When an F atom (bonded to W) of intact adsorbed WF6 on bare Co(0001) (coverage 1.19 per nm²) is calculated with RPBE ΔSCF on r²SCAN+rVV10 geometries (remark: not checked against measurements; partly dissociated, with a bond stretched by over 18%), the F 1s binding energy shift relative to F bonded to W in gas-phase WF6 (work function of the adsorbate-free surface added) is -4.56 eV. When an F atom (bonded to Ta, and to Ir of the surface; one of 2 alike) of intact adsorbed TaF5 on Ir(111) (clean surface) (surface coverage 0.98 nm⁻²) is calculated with RPBE ΔSCF on r²SCAN+rVV10 geometries (remark: not checked against measurements), the ΔEB(F 1s) + Φ(adsorbate-free surface), relative to the average over 5 F bonded to Ta in gaseous TaF5 is -3.59 eV. When an F atom (in FS; bonded to S) of reacted SF4 (split into FS (on Ru), F (on Al) and 2 × F (on Al and Ru)) on bare, unpassivated (110) RuAl (surface coverage 1.00 nm⁻²) is calculated with RPBE ΔSCF on r²SCAN+rVV10 geometries (remark: not checked against measurements; other products may be lower), the ΔEB(F 1s) + Φ(adsorbate-free surface), relative to the average over 4 F bonded to S in gaseous SF4 is -5.53 eV. When an F atom (bonded to B) of intact adsorbed BF3 on hydroxylated wurtzite ZnO(0001), with 5.6 bridging OH per nm² (coverage 0.92 per nm²) is calculated with PBEsol ΔSCF on r²SCAN+rVV10 geometries (remark: not checked against measurements; the slab has an unscreened polarization field; a bond of the surface opens), the EB(F 1s) − EB(F 1s, F bonded to B in BF3 gas) is -5.61 eV. When an F atom (in C4F5; bonded to C; F-C 1.31 Å; one of 2 alike) of reacted hexafluorobutadiene (split into C4F5 (on Mg and O) and F (on Mg)) on bare, unpassivated (100) MgO (surface coverage 0.71 nm⁻²) is calculated with HSE06 ΔSCF on r²SCAN+rVV10 geometries (remark: not checked against measurements; other products may be lower), the ΔEB(F 1s) relative to gas-phase C4F6, F bonded to C at 1.31 Å is -1.62 eV. When an F atom (bonded to 2 Cu of the surface) of adsorbed atomic F on Cu(100) (clean surface) (surface coverage 0.99 nm⁻²) is calculated with PBEsol ΔSCF on r²SCAN+rVV10 geometries (remark: not checked against measurements), the F 1s binding energy shift relative to F bonded to H in gas-phase HF (work function of the adsorbate-free surface added) is -6.73 eV. When the (v_O–F_O) defect complex in bixbyite scandium oxide (charge -1, atom: F with 4 Sc at 2.14 to 2.55 Å and 4 O at 2.67 to 2.76 Å, part of the defect) is calculated with PBEsol ΔSCF on r²SCAN geometries (remark: such values missed their lab check, which had only other elements), the ΔEB(F 1s) relative to F_O (q = +1) is -0.80 eV. We ran HSE06 ΔSCF on r²SCAN+rVV10 geometries on an F atom (bonded to Xe) of intact adsorbed XeF2 on monoclinic HfO2 (-111) surface after fluorination (18.3 × 10¹⁴ F atoms/cm²) (surface coverage 0.76 nm⁻²) (remark: not checked against measurements; the surface is metastable, as it has a lower form; a bond of the surface opens; less sure, as electrons probably drifted into a level that the hole pulls down) and found that its EB(F 1s) − EB(F 1s, F bonded to Xe in XeF2 gas) is 1.14 eV. We ran HSE06 ΔSCF on r²SCAN geometries on the (Ti_Si–F_C) defect complex in 4H-silicon carbide (4H polytype, charge -1, on the C site with 4 Si at 1.89 Å and the Si site with 4 C at 1.89 to 1.90 Å, atom: F with 1 Si at 1.60 Å and 1 Ti at 2.04 Å, part of the defect) (remark: such values missed their lab check, which had only other elements) and found that its ΔEB(F 1s) relative to F_C (q = +1) is -1.52 eV. When the (Ge_La–F_O) defect complex in A-type lanthanum oxide (charge +2, on the O site with 6 La at 2.73 Å, atom: F with 5 La at 2.54 to 2.88 Å and 6 O at 2.94 to 3.22 Å, part of the defect) is calculated with HSE06 ΔSCF on r²SCAN geometries (remark: such values missed their lab check, which had only other elements), the ΔEB(F 1s) relative to F_O (q = +1) is -0.29 eV. We ran PBEsol ΔSCF on r²SCAN+rVV10 geometries on an F atom (in C4F3; bonded to C; F-C 1.34 Å; one of 2 alike) of reacted hexafluorobutadiene (split into 3 × F (on Al) and C4F3 (on Al and N)) on bare AlN(10-10) (coverage 1.08 per nm²) (remark: not checked against measurements; other products may be lower) and found that its core-level F 1s binding-energy shift (relative to F bonded to C in gaseous C4F6, a weighted mean over 6 such atoms) is -3.09 eV. We ran r²SCAN ΔSCF on r²SCAN+rVV10 geometries on an F atom (in C4F4; bonded to C; one of 4 alike) of reacted hexafluorobutadiene (split into 2 × F (on Al) and C4F4 (on Al)) on Al(111) (clean surface) (surface coverage 0.91 nm⁻²) (remark: not checked against measurements; other products may be lower) and found that its core-level F 1s binding-energy shift (relative to F bonded to C in gaseous C4F6, a weighted mean over 6 such atoms, after adding the adsorbate-free surface's work function) is -4.80 eV, its initial-state part of the F 1s shift (relative to F bonded to C in gaseous C4F6, a weighted mean over 6 such atoms, after adding the adsorbate-free surface's work function) is -2.16 eV and its final-state (screening) part of the F 1s shift (relative to F bonded to C in gaseous C4F6, a weighted mean over 6 such atoms, after adding the adsorbate-free surface's work function) is -2.64 eV. When the (F_i–Zn_Ga) defect complex in wurtzite gallium nitride in P63mc (charge 0, atom: F with 1 N at 1.53 Å and 1 Zn at 1.94 Å, part of the defect) is calculated with r²SCAN ΔSCF (remark: such values missed their lab check, which had only other elements), the ΔEB(F 1s) relative to F_N (q = +2) is -0.92 eV, the initial-state component of the F 1s XPS chemical shift, referenced to fluorine substituting for nitrogen in the +2 charge state is -0.61 eV and the final-state contribution to the F 1s core-level shift relative to F on the N site in charge state +2 is -0.31 eV. When an F atom (bonded to Si, and to Zr of the surface; F-Si 1.80 Å, F-surface Zr 2.22 Å) of intact adsorbed SiF4 on bare monoclinic ZrO2(-111) (coverage 0.75 per nm²) is calculated with PBEsol ΔSCF on r²SCAN+rVV10 geometries (remark: not checked against measurements; at best metastable, as a reacted form is lower), the EB(F 1s) − EB(F 1s, F bonded to Si in SiF4 gas) is -3.99 eV. When F on O's site next to a vacancy of Ti in rutile TiO2 in P42/mnm (charge -3, atom: F with 2 Ti at 1.95 to 2.02 Å, part of the defect) is calculated with r²SCAN ΔSCF (remark: such values missed their lab check, which had only other elements), the ΔEB(F 1s) relative to F_O (q = +1) is -0.71 eV, the initial-state component of the F 1s XPS chemical shift, referenced to fluorine substituting for oxygen in the +1 charge state is -0.62 eV and the final-state contribution to the F 1s core-level shift relative to F on the O site in charge state +1 is -0.09 eV. We ran PBEsol ΔSCF on r²SCAN+rVV10 geometries on an F atom (in BF2; bonded to B, and to Si of the surface) of reacted BF3 (split into BF2 (on N and Si) and F (on Si)) on bare (0001) β-Si3N4 (surface coverage 0.67 nm⁻²) (remark: not checked against measurements; the surface is metastable, as it has a lower form; other products may be lower) and found that its EB(F 1s) − EB(F 1s, F bonded to B in BF3 gas) is -0.17 eV. We ran RPBE ΔSCF on r²SCAN+rVV10 geometries on an F atom (bonded to Ta of the surface) of reacted CF3 (split into CF2 (on Ta) and F (on Ta)) on TaN(100) (cubic, clean, distorted) (surface coverage 0.65 nm⁻²) (remark: not checked against measurements; the thin slab distorts; the surface is metastable, as it has a lower form; the slab is probably too thin, so it may be 0.4 eV off; other products may be lower) and found that its F 1s binding energy shift relative to F bonded to H in gas-phase HF (work function of the adsorbate-free surface added) is -6.91 eV. We ran HSE06 ΔSCF on r²SCAN geometries on the (F_i–Y_Ca) defect complex in fluorite calcium fluoride (charge 0, atom: F with 1 Y at 2.37 Å, 8 F at 2.41 to 2.57 Å and 5 Ca at 2.64 to 2.82 Å, part of the defect) (remark: such values missed their lab check, which had only other elements) and found that its F 1s core-level shift (CLS) referenced to the ideal bulk crystal is -1.42 eV. We ran r²SCAN ΔSCF on r²SCAN+rVV10 geometries on an F atom (bonded to Si of the surface; F-surface Si 1.61 Å) of reacted F2 (split into 2 × F (on Si)) on Si0.5Ge0.5(100)-2×1 with 1 ML of Cl (one on every dimer atom) (surface coverage 0.82 nm⁻²) (remark: not checked against measurements; one random arrangement of the alloy; other products may be lower) and found that its ΔBE(F 1s) vs. F bonded to F in F2(g) is -5.56 eV, its initial-state part of the F 1s XPS chemical shift relative to fluorine bonded to one neighboring fluorine in F2 vapor is -2.17 eV and its final-state contribution to the F 1s core-level shift relative to F bonded to F in gas-phase F2 is -3.39 eV. When an F atom (in F5W; bonded to W; F-W 1.87 Å) of the adsorbed product of the step WF6 → WF5* + F* on bare, unpassivated (110) GaAs (surface coverage 0.74 nm⁻²) is calculated with r²SCAN ΔSCF on r²SCAN+rVV10 geometries (remark: not checked against measurements; the product may have lower forms; less sure, as electrons probably drifted into a level that the hole pulls down), the EB(F 1s) − EB(F 1s, F bonded to W in WF6 gas) is -3.97 eV and the electronic relaxation part of the fluorine 1s XPS shift, referenced to F attached to W in WF6 vapour is -2.74 eV. We ran r²SCAN ΔSCF on r²SCAN+rVV10 geometries on an F atom (bonded to Ta, and to Si of the surface) of intact adsorbed TaF5 on clean (100) surface of silicon with p(2×2) ordering of buckled dimers (surface coverage 0.85 nm⁻²) (remark: not checked against measurements; partly dissociated, with a bond stretched by over 18%) and found that its F 1s binding energy shift with respect to the mean F bonded to Ta in the free TaF5 molecule (5 atoms) is -1.81 eV, its F 1s CLS, initial-state component, relative to F bonded to Ta in TaF5(g), 5-atom mean is 0.35 eV and its final-state (screening) contribution to the F 1s binding-energy shift relative to F bonded to Ta in gaseous TaF5, averaged over 5 such atoms is -2.16 eV. When an F atom (in F5W; bonded to W) of the adsorbed product of the step WF6 → WF5* + F* on bare, unpassivated (100) TiN (surface coverage 0.86 nm⁻²) is calculated with RPBE ΔSCF on r²SCAN+rVV10 geometries (remark: not checked against measurements; the program warned about the relaxation's electronic state; the product may have lower forms), the F 1s binding energy shift relative to F bonded to W in gas-phase WF6 (work function of the adsorbate-free surface added) is -6.35 eV. When an F atom (in F3Nb; bonded to Nb; one of 3 alike) of the adsorbed product of the step O-H* + O-NbF4* → (O)2NbF3* + HF (earlier: NbF5 monomer binds at O-H and loses F as HF) on OH-terminated amorphous SiO2 (4.1 OH nm⁻²) (surface coverage 0.69 nm⁻²) is calculated with r²SCAN ΔSCF on r²SCAN+rVV10 geometries (remark: not checked against measurements; one small patch, and a learned potential made the glass; the surface is metastable, as it has a lower form; the product may have lower forms), the F 1s binding energy shift with respect to the mean F bonded to Nb in the free NbF5 molecule (5 atoms) is -1.85 eV, the F 1s CLS, initial-state component, relative to F bonded to Nb in NbF5(g), 5-atom mean is -0.72 eV and the final-state (screening) contribution to the F 1s binding-energy shift relative to F bonded to Nb in gaseous NbF5, averaged over 5 such atoms is -1.13 eV. When an F atom (in F4Mo; bonded to Mo; accepting an H bond from O; one of 2 alike) of the adsorbed product of the step O-H* + O-MoF5* → (O)2MoF4* + HF (earlier: MoF6 binds at O-H and loses F as HF) on amorphous InGaZnO4 with 6.9 OH per nm² (coverage 0.86 per nm²) is calculated with r²SCAN ΔSCF on r²SCAN+rVV10 geometries (remark: not checked against measurements; one small patch, and a learned potential made the glass; the surface is metastable, as it has a lower form; the product may have lower forms; less sure, as electrons probably drifted into a level that the hole pulls down), the EB(F 1s) − EB(F 1s, F bonded to Mo in MoF6 gas) is -3.89 eV and the electronic relaxation part of the fluorine 1s XPS shift, referenced to F attached to Mo in MoF6 vapour is -1.22 eV.